PBE+D3(BJ) run on BaGeCO [P3m1] (remark: doubtful) finished: hole effective mass m_h* harmonically averaged over directions = 2.259 m₀
DFT (PBE) run on Ge2SnTiO6 [P4/mmm] finished: hole effective mass m_h* harmonically averaged over directions = 1.468 m₀
DFT (PBEsol) run on GeTiO3 [R-3], -3% biaxial strain in the (0001) plane finished: hole effective mass m_h* harmonically averaged over directions = 0.550 m₀
DFT (PBE) run on YAl3In2N6 [P3m1] finished: hole effective mass m_h* harmonically averaged over directions = 0.648 m₀
DFT (PBEsol) run on SiCO4 [P2], -3.6% biaxial strain in the (010) plane, other dimensions held (remark: doubtful) finished: hole effective mass m_h* harmonically averaged over directions = 4.521 m₀, E_strained − E_unstrained = 25.17 meV/atom
DFT (LDA) run on ordered In0.5GaAl0.5S3 [R3] finished: hole effective mass m_h* harmonically averaged over directions = 0.601 m₀
RPBE run on Ruddlesden-Popper Sr2ZrO4, +2.4% biaxial strain in the (001) plane finished: hole effective mass m_h* harmonically averaged over directions = 1.604 m₀, E_strained − E_unstrained = 10.97 meV/atom, mean in-plane normal stress in the tension-positive convention = 4.515 GPa
DFT (PBEsol) run on β-tridymite silica [P6_3/mmc], +3% shear strain between [1-100] and [11-20] (remark: doubtful) finished: hole effective mass m_h* harmonically averaged over directions = 1.539 m₀
DFT (r2SCAN) run on InScO3 [P3m1], -1.2% biaxial strain in the (11-20) plane (remark: doubtful) finished: hole effective mass m_h* harmonically averaged over directions = 1.291 m₀
PBE+D3(BJ) run on GaAlSe3 [Cm] finished: hole effective mass m_h* harmonically averaged over directions = 0.759 m₀
DFT (PBE) run on GaBPSb [R3m] finished: hole effective mass m_h* harmonically averaged over directions = 0.190 m₀, arithmetic mean of the Voigt and Reuss shear moduli = 61.73 GPa, Young's modulus (Voigt–Reuss–Hill average) = 148.2 GPa, C11 = 175.9 GPa, C12 = 39.72 GPa
DFT (LDA) run on ordered W0.5Mo0.5SSe [P-6m2], +0.75% uniaxial strain along [1-100] finished: hole effective mass m_h* harmonically averaged over directions = 0.692 m₀